Calculations on GaN (10-10) slab with every top Ga bonded to one NH2 and every top N to one H, plus 6.1 adsorbed HCl per nm² (0.99 nm² slab cell) with r²SCAN+rVV10 yield a mean Bader charge (added Cl held by hydrogen bonds alone) of -0.76 e.